Q: What does G0W0@ωB97X-D3(BJ)//ωB97X-D3(BJ) give for gaseous CoCl2(NMe3) (name: dichloro(trimethylamine)cobalt) (remark: not checked against measurements)?
A: The binding energy of occupied level 7 (counted from the highest, with levels of like energy grouped) is 11.0 eV, the binding energy of occupied level 8 (counted from the highest, with levels of like energy grouped) is 11.3 eV, the binding energy of occupied level 9 (counted from the highest, with levels of like energy grouped) is 11.4 eV, the binding energy of occupied level 10 (counted from the highest, with levels of like energy grouped) is 11.6 eV, the binding energy of occupied level 11 (counted from the highest, with levels of like energy grouped) is 11.7 eV and the binding energy of occupied level 12 (counted from the highest, with levels of like energy grouped) is 12.0 eV.

Q: What does r2SCAN give for a nearest-neighbor Cl_S–Mo_W pair in tungstenite (WS2) in P63/mmc (2H structure, lattice parameters fixed at measured values, net charge +1) (remark: such values missed their lab check, which had only other elements)?
A: The initial-state S 2p binding-energy shift from the perfect crystal (mean over 4 atoms 4.1 Å from the defect's centre) is 0.47 eV and the initial-state S 2p binding-energy shift from the perfect crystal (mean over 2 atoms 4.6 Å from the defect's centre) is 0.49 eV.

Task: estimate the HSE06 result for an O vacancy in amorphous In-Ga-Zn oxide (In:Ga:Zn = 3:2:1) (174-atom sample no. 6) (remark: a learned potential made the glass; not checked against measurements; the RPA puts such levels lower in energy).
Answer: transition level below conduction band (+2/0, between each charge's most stable site) -0.48 eV

Task: estimate the PW6B95-D3(BJ)//ωB97X-D3(BJ) result for the prereaction complex for the ligand exchange ReF6(g) + AlCl3(g) → ReClF5(g) + AlCl2F(g) (doublet state) (remark: not checked against measurements; strong spin-orbit coupling is left out).
Answer: enthalpy at 298 K relative to the separated reactants -44.1 kJ/mol

Q: What does r2SCAN give for a Ga atom (bonded to 4 O; 3.35 Å from the defect) at interstitial H (charge -1; as a hydroxyl; nearest metals Ga at 2.6 Å, In at 2.7 Å, Ga at 2.8 Å, Ga at 2.9 Å and Ga at 3.2 Å) in amorphous In-Ga oxide (In:Ga = 1:5) (remark: not checked against measurements; a learned potential made the glass; metals trap two of the electrons, and in HSE06 such forms are almost never as stable as charge +1; includes a lasting rearrangement of the glass; without the cell's charged background, about 0.2 eV higher per unit of positive charge; with the core hole its sign may differ)?
A: The initial-state Ga 1s binding-energy shift (relative to its element's mean in the defect-free film) is 0.41 eV and the initial-state Ga 1s binding-energy shift (relative to the same atom without the defect) is 0.10 eV.

Task: estimate the r2SCAN with HSE06 band edges result for the Sb_Se defect in ordered Mg0.125Zn0.875Se in F-43m (ordered alloy, 16e Wyckoff site, 4-fold Zn coordination, average bond length 2.47 Å, chemical potentials of the pure elements) (remark: not checked against measurements).
Answer: formation energy with Fermi level in mid gap 2.60 eV and most stable charge with Fermi level in mid gap -1 e

Task: estimate the HSE06 result for interstitial Si in Al7BN8 in Cm (an ordered alloy) (remark: the guest may have taken a host atom's site).
Answer: distance from the Si atom to its nearest neighbour, N (charge +4) 1.74 Å

Q: What does harmonic transition-state theory on r2SCAN+rVV10//rev-vdW-DF2 give for the reaction cyclo[CH(Si)CHCHCHCH]* → (Cp)* + Si* on Si-terminated Mo5Si3(110) (remark: the same calculation in rev-vdW-DF2 missed its lab check on barriers)?
A: The log10 of the forward rate constant in s⁻¹ (200 °C) is 3.7, the log10 of the forward rate constant in s⁻¹ (300 °C) is 5.4, the log10 of the forward rate constant in s⁻¹ (400 °C) is 6.6 and the log10 of the backward rate constant in s⁻¹ (300 °C, per site at unit coverages) is 9.3.

Q: What does r2SCAN + one-dimensional multiphonon theory with HSE06 coupling give for the Ca_Sn defect in rutile SnO2 (overall spin moment 1 μB when the defect charge is -1, 0 μB when it is -2) (remark: from an extrapolated curve; near or past the s-wave limit, so it only shows fast capture; such values missed their lab check badly, and real capture can be far faster)?
A: The direct multiphonon capture cross-section at 300 K (hole capture at charge -2) is 1.4e-13 cm².

Task: estimate the r2SCAN+rVV10 result for the ligand transfer F* + BF2Cl → Cl* + BF3, which hands Cl to a top Zn atom (originally bonded to 4 F and 1 O) on fluorinated wurtzite ZnO(10-10) with 11.9 F/nm² (A = 1.34 nm² per surface cell) (remark: this method missed its lab check on barriers; no saddle was found; the barrier from the intact adsorbed state is unknown; the surface is metastable, as it has a lower form).
Answer: activation barrier (from the start of the path) 0.00 eV and overall barrier (largest rise from any state to a later one, desorption included) 0.99 eV

Task: estimate the HSE06 result for interstitial H near the Al2O3/In-terminated InP(001) interface (9.1 Å into the InP from interface 1, the upper cation-terminated (001) face of InP against Al2O3, bonded to 1 P at charge +1, bonded to 1 In at charge -1) (remark: one site in one model; this method missed its lab check).
Answer: isotropic In-115 hyperfine coupling of the atom with the most spin (charge state 0) 3657.3 MHz

Task: estimate the rev-vdW-DF2 result for trimethylindium (TMIn) adsorbed on a bare Nb(110) slab (coverage 0.81 per nm², reacted: split into InCH3 (on Nb) and 2 × CH3 (on Nb), 2 In-C bonds opened) (remark: the same calculation in r2SCAN+rVV10 missed its lab check; other products may be lower).
Answer: reactive adsorption energy from the gas (negative if exothermic) -4.01 eV